With LDA, we obtain for Mg and Hf co-doped wurtzite Al₀.₇₅Sc₀.₂₅N (4.17% and 4.17% of cation sites, respectively) (stress-free, one quasi-random Al32Sc12Hf2Mg2N48 cell, uniform polarization reversal through the layered hexagonal structure) (remark: not checked against measurements) an energy barrier to polarisation reversal, ΔEb of 53.7 meV per formula unit, a ΔE(reversed − initial), same dopant site occupancy of 10.9 meV per formula unit and a ½ΔP on switching, c-axis component of 110.3 μC cm⁻².

Calculations on the reaction of Pt(OH)F₅ with H₂O to form Pt(OH)₂F₄ and HF in the gas phase with r²SCAN-D4//ωB97X-D3(BJ) (remark: the same calculation in ωB97M-V missed its lab check on activation energies; strong spin-orbit coupling is left out) yield an enthalpy of the activated complex at 298 K relative to the separated-reactant asymptote (triplet route, elementary step 2 of 2) of 87.2 kJ/mol.

Calculations on the recoil ejection of InF from the surface of a-InGaZnO₄, initially bare, after adding HF at 3.4 nm⁻² (kick along the outward normal to the group InF as a whole, which has 4 In-O bonds to the surface and whose In lies 1.92 Å below the highest atom, 1.16 nm² cell at 0 K, one trajectory after a recoil of 13.99 eV, the departing fragment being the kicked atoms with any ligands that hung on them, less any that have broken away) with r²SCAN molecular dynamics (remark: a learned potential made the glass) yield a decelerating force on the departing fragment at 11.8 fs of 4.36 eV/Å, a decelerating force on the departing fragment at 23.8 fs of 3.81 eV/Å, a decelerating force on the departing fragment at 37.3 fs of 3.81 eV/Å, a decelerating force on the departing fragment at 53.8 fs of 4.33 eV/Å, a decelerating force on the departing fragment at 70.3 fs of 3.53 eV/Å and a decelerating force on the departing fragment at 92.8 fs of 2.66 eV/Å.

Calculations on the reaction O-H* + O-Si(SiCl3)Cl2* → (O)2Si(SiCl3)Cl* + HCl (later ligand exchange; following O-H* + Si2Cl6 → O-Si(SiCl3)Cl2* + HCl; the grafted Si is bonded to two O and one OH of the surface; SiCl3 = trichlorosilyl) on (001) surface of monoclinic HfO₂, hydroxylated with 7.6 bridging OH per nm² (1.06 nm² cell) with RPBE//r²SCAN+rVV10 (remark: not checked against measurements) yield an energy of reaction including desorption of the gaseous product of 0.71 eV and a ΔE_rxn to the separated products at the best site found of -0.17 eV.

Calculations on dissolved Nb in W2C in P-31m (rich limits set by the pure elements or spontaneous vacancies, ignoring other compounds) with optB86b-vdW on r²SCAN geometries (remark: the same calculation in r2SCAN missed its lab check) yield a W-rich equilibrium activation enthalpy of diffusion via V_W, with its most stable site as the zero of energy of 4.70 eV and a C-rich equilibrium activation enthalpy of diffusion via V_W, with its most stable site as the zero of energy of 4.62 eV.

Calculations on a Br atom (in Br3Ti; bonded to Ti) of reacted TiBr4 (split into Br3Ti (on Ir and O) and Br (on Ir)) on 0.25 ML O(fcc)/Ir(111)-(2×2) (coverage 0.98 per nm²) with RPBE ΔSCF on r²SCAN+rVV10 geometries (remark: its lab check passed, but had no case like this; other products may be lower) yield a Br 3d5/2 core-level binding energy relative to EF (calibrated against one experimental peak) of 68.09 eV.

Calculations on the etch reaction Fe(s) + 2 HCl(g) + 2 N2H4(g) → FeCl2(N2H4)2(g) + H2(g) of crystalline Fe in Im-3m with rev-vdW-DF2//r²SCAN+rVV10 (remark: only r2SCAN+rVV10 has a lab check's verdict) yield a ΔE_overall per atom removed of -1.25 eV.

With PBEsol ΔSCF on r²SCAN+rVV10 geometries, we obtain for a surface Si atom (bonded to 3 Co and 3 Si, and to Sn of the adsorbate; 0.1 Å below the adsorbate-free surface's top heavy atom) beside intact adsorbed SnCl4 on bare CoSi2(111), ending in a Si-Co-Si trilayer (coverage 0.91 per nm²) (remark: its lab check passed, but had no case like this; partly dissociated, with a bond stretched by over 18%; at best metastable, as a reacted form is lower) a Si 2p3/2 core-level binding energy relative to EF (calibrated against one experimental peak) of 99.34 eV and a Si 2p3/2 relative binding energy (substrate line set to zero) of -0.23 eV.